formula  symmetry  functional  film k at 193 nm  film n at 193 nm
Zr4CN2Cl2  P-3m1  r²SCAN+D4, with independent particles  1.11  2.08